Calculated properties

compound; system; functional; remark; ²H C_Q [MHz]; electric-field-gradient (EFG) asymmetry η
amorphous InGaZnO4 of low density (5.53 g/cm³); "H atom (of a hydroxyl; nearest O at 0.984 and 1.82 Å; its O has Ga at 1.87 Å (which has 3 O), In at 2.18 Å (5 O)) at an O vacancy holding two H (charge +2; as one H on metal and a hydroxyl; the missing O was bonded to 3 In and 1 Ga; nearest metals Ga at 1.9 Å, In at 2.3 Å, In at 2.4 Å, In at 2.6 Å and In at 3.5 Å)"; LAK on r2SCAN geometries; "such values missed their lab check, which had only other elements; a learned potential made the glass; includes a lasting rearrangement of the glass"; 0.236; 0.10
amorphous oxide with a metal composition of In:Ga:Zn = 4:2:3; "H atom (neighbours Ga at 1.72 Å (which has 3 O), In at 2.09 Å (4 O), In at 2.18 Å (5 O); nearest O at 2.45 and 2.48 Å; H at 2.08 Å) at an O vacancy holding two H (charge 0; as two H on metals; the missing O was bonded to 2 In and 2 Ga; nearest metals Ga at 1.7 Å, Ga at 2.2 Å, In at 2.4 Å, In at 2.4 Å and Zn at 3.6 Å)"; r²SCAN; "such values missed their lab check, which had only other elements; a learned potential made the glass"; 0.051; 0.45
amorphous In-Ga-Zn oxide (In:Ga:Zn = 5:1:6); "H atom (neighbours In at 1.81 Å (which has 4 O), In at 2.08 Å (5 O), In at 2.21 Å (3 O); nearest O at 2.47 and 2.63 Å) at an O vacancy holding one H (charge -1; as H on metal; the missing O was bonded to 3 In; nearest metals In at 1.9 Å, In at 2.2 Å, In at 2.4 Å, In at 2.5 Å and Ga at 3.6 Å)"; r²SCAN; "such values missed their lab check, which had only other elements; a learned potential made the glass; it may ionize in a larger cell; metals trap two of the electrons, and in HSE06 such forms are almost never as stable as charge +1; includes a lasting rearrangement of the glass"; 0.054; 0.47
amorphous oxide with a metal composition of In:Ga:Zn = 3:1:2; "H atom (neighbours Ga at 1.55 Å (which has 3 O), In at 2.35 Å (5 O); nearest O at 2.57 and 2.70 Å) at an O vacancy holding one H (charge -1; as H on metal; the missing O was bonded to 2 In and 1 Ga; nearest metals Ga at 1.8 Å, In at 2.2 Å, In at 2.4 Å, Ga at 3.4 Å and Zn at 3.5 Å)"; LAK on r2SCAN geometries; "such values missed their lab check, which had only other elements; a learned potential made the glass; it may ionize in a larger cell; metals trap two of the electrons, and in HSE06 such forms are almost never as stable as charge +1"; 0.091; 0.08
amorphous oxide with a metal composition of In:Ga:Zn = 2:1:1; "H atom (neighbours In at 1.83 Å (which has 4 O), In at 2.09 Å (5 O); nearest O at 2.90 and 2.97 Å) at an O vacancy holding one H (charge +1; as H on metal; the missing O was bonded to 2 In and 1 Ga; nearest metals In at 2.1 Å, In at 2.1 Å, Ga at 2.8 Å, Zn at 3.7 Å and Ga at 3.9 Å)"; HSE06 on r2SCAN geometries; "such values missed their lab check, which had only other elements; a learned potential made the glass; includes a lasting rearrangement of the glass"; 0.055; 0.21
amorphous In-Ga-Zn oxide (In:Ga:Zn = 3:1:1); "H atom (of a hydroxyl; nearest O at 0.968 and 2.78 Å; its O has In at 2.25 Å (which has 6 O), In at 2.37 Å (6 O)) at interstitial H (charge -1; as a hydroxyl; nearest metals In at 2.7 Å, In at 2.7 Å, In at 3.0 Å, In at 3.3 Å and In at 3.5 Å)"; LAK on r2SCAN geometries; "such values missed their lab check, which had only other elements; a learned potential made the glass; it may ionize in a larger cell; metals trap two of the electrons, and in HSE06 such forms are almost never as stable as charge +1"; 0.302; 0.08
non-crystalline Ga-Zn oxide of metal composition Ga:Zn = 1:5; "H atom (of a hydroxyl; nearest O at 1.003 and 1.71 Å; its O has Zn at 1.94 Å (which has 4 O), Zn at 2.05 Å (4 O), Zn at 2.07 Å (4 O)) at interstitial H (charge +1; as a hydroxyl; nearest metals Zn at 2.4 Å, Zn at 2.4 Å, Zn at 2.6 Å, Zn at 2.8 Å and Zn at 2.8 Å)"; LAK on r2SCAN geometries; "such values missed their lab check, which had only other elements; a learned potential made the glass; includes a lasting rearrangement of the glass"; 0.186; 0.06
amorphous oxide with a metal composition of In:Ga:Zn = 1:3:2; "H atom (neighbours Ga at 1.81 Å (which has 4 O), In at 2.00 Å (5 O), In at 2.30 Å (5 O); nearest O at 2.40 and 2.40 Å) at an O vacancy holding two H (charge +2; as one H on metal and a hydroxyl; the missing O was bonded to 2 In and 1 Ga; nearest metals Ga at 1.9 Å, In at 2.1 Å, In at 2.2 Å, Ga at 3.2 Å and Ga at 3.2 Å)"; HSE06 on r2SCAN geometries; "such values missed their lab check, which had only other elements; a learned potential made the glass"; -0.033; 0.60
amorphous oxide with a metal composition of In:Ga:Zn = 2:1:2; "H atom (neighbours In at 1.87 Å (which has 4 O), In at 1.88 Å (5 O); nearest O at 2.47 and 2.68 Å; H at 2.08 Å) at an O vacancy holding two H (charge 0; as two H on metals; the missing O was bonded to 3 In and 1 Ga; nearest metals Ga at 1.9 Å, In at 2.3 Å, In at 2.6 Å, In at 2.6 Å and Ga at 3.3 Å)"; LAK on r2SCAN geometries; "such values missed their lab check, which had only other elements; a learned potential made the glass"; 0.077; 0.04